Simulation summary

4H-gallium(II) selenide, freestanding sheet, 3L / LDA / E_vac − E_VBM 5.54 eV [lab value: GaSe (phase not stated): ionisation energy 5.4 eV]
BiRuO₃ in #161 / PBE / volume per atom 12.3 Å^3/atom
Hf₂ZrS₃ in #155 / MACE-MPA-0 (machine-learned potential) / Voigt–Reuss–Hill shear modulus 96.26 GPa / Young's modulus E in the Hill approximation 242.6 GPa / frequency of the highest optical mode at Γ in the computed cell 288.1 cm^-1 / E_mix (ref. HfS and ZrS, both P6̄m2) -1.647 meV/atom
InGaO₃ in #8 / PBEsol / Ga–neighbour distance averaged over the 4 closest atoms 1.932 Å
ordered Sn₀.₅Ge₀.₅ (0001) in #166, H-terminated 14.1 Å slab / RPBE (remark: doubtful: it includes the strain energy of another functional's geometry) / γ (relative to bulk and molecular H₂) 0.326 J m⁻²
WMoGeSi₃ in #99, neutral antisite W on the Ge sublattice, supercell size: 24 atoms / PBEsol / average outward displacement of the defect's nearest neighbors 0.001 Å / displacement d_max of the most displaced host atom 0.026 Å
TiVC2 in P4/mmm, (110) surface, 16.8 Å film / LDA (remark: doubtful: it includes the strain energy of another functional's geometry) / γ_surf 1.72 J m⁻²
LiFe₂ZnAs₂ in #99, In atom occupying a Li lattice site, 1/4 substitution / PBE / lattice parameter along the a axis 3.928 Å / length of lattice vector c 5.737 Å / average of the 9 shortest interatomic distances from the doping site 2.771 Å / volume change per atom 2.704 %